Computed values

CsGaC9Te2 in P2/m, No. 10; r²SCAN+rVV10; ρ_calc: 3.27 g/cm³; energy above the convex hull of competing phases: 73 meV/atom; atomisation energy per atom: 6.22 eV atom⁻¹; DOS(EF): 0.07 per eV per atom
GaAlAs2O8 in P-1, No. 2; r²SCAN+rVV10, averaged at 300 K; average hole effective mass: 4.46 m₀
FeCo4Ge in Cmme, No. 67; DFT (r2SCAN); net magnetization: 1.6 Bohr magnetons per atom
HgVO3 in Pnma, No. 62; r²SCAN+U; FM stabilisation energy against the most favourable competing order: -8 meV per magnetic atom